Calculated properties

crystal	symmetry	functional	remark	computed band gap [eV]
hexagonal CsHgSb	No. 194	DFT-HSE06	-	0.0
Mo4SSe7	Pm	GFN1-xTB (tight binding)	doubtful: it relaxed to a cell whose proportions differ from the given one's by over 8%	0.9